Simulation summary

## InSb:Mg (F-43m, N_Mg = 9.0×10²⁰ cm⁻³, 6.25% of In sites), periodically repeated neutral dopants, r2SCAN+rVV10 lattice constants of the pristine host, site symmetry -43m
r2SCAN meta-GGA results
remark: not checked against measurements
average distance from Mg to its nearest neighbors: 2.784 Å
Mg displacement from the substitutional site: 0.00 Å
mean undoped-host bond length at the substitution site: 2.824 Å